DFT results

DFT (LDA) run on chalcopyrite MgSiAs2 [I-42d, #122], +3% biaxial strain in the (001) plane, other dimensions held (remark: without LO-TO splitting) finished: highest phonon wavenumber at q = 0 (without LO–TO splitting) = 370 1/cm
PET-MAD-S 1.6 (machine-learned potential) run on tetragonal Mg3AuAg2 [P4/mmm, #123] (remark: without LO-TO splitting) finished: highest phonon wavenumber at q = 0 (without LO–TO splitting) = 263 1/cm
DFT (LDA) run on tetragonal WMoPt2 [P4/mmm, #123] (remark: without LO-TO splitting) finished: highest phonon wavenumber at q = 0 (without LO–TO splitting) = 226 1/cm
HSE06+D3(BJ) run on monoclinic LiHgBr3 [C2/m, #12] (remark: without LO-TO splitting) finished: highest phonon wavenumber at q = 0 (without LO–TO splitting) = 292 1/cm
DFT (r2SCAN) run on CuAgGeS2Te [Cm], -1.5% biaxial strain in the (010) plane (remark: without LO-TO splitting) finished: highest phonon wavenumber at q = 0 (without LO–TO splitting) = 391 1/cm
rVV10 run on BiIn2SbTe6 [Pm], +3% biaxial strain in the (001) plane, other dimensions held (remark: without LO-TO splitting) finished: highest phonon wavenumber at q = 0 (without LO–TO splitting) = 134 1/cm
DFT (PBEsol) run on Ba3In4O9 [R-3], on the lattice of Ba3Sc4O9 (remark: without LO-TO splitting) finished: highest phonon wavenumber at q = 0 (without LO–TO splitting) = 769 1/cm
DFT (r2SCAN) run on SrZrF6 [P312] (remark: without LO-TO splitting) finished: highest phonon wavenumber at q = 0 (without LO–TO splitting) = 596 1/cm
HISS run on tetragonal SrRhGa [P4/nmm, #129] (remark: without LO-TO splitting) finished: highest phonon wavenumber at q = 0 (without LO–TO splitting) = 241 1/cm
DFT (r2SCAN) run on tetragonal OsGa3 [P42/mnm, #136], +2.4% biaxial strain in the (001) plane (remark: without LO-TO splitting) finished: highest phonon wavenumber at q = 0 (without LO–TO splitting) = 279 1/cm
hybrid DFT (HSE06) run on tetragonal LaRu2In2B [P4/mmm, #123] (remark: without LO-TO splitting) finished: highest phonon wavenumber at q = 0 (without LO–TO splitting) = 461 1/cm
PET-MAD-S 1.6 (machine-learned potential) run on rhombohedral RbZn4P2Bi [R-3m, #166] (remark: without LO-TO splitting) finished: highest phonon wavenumber at q = 0 (without LO–TO splitting) = 318 1/cm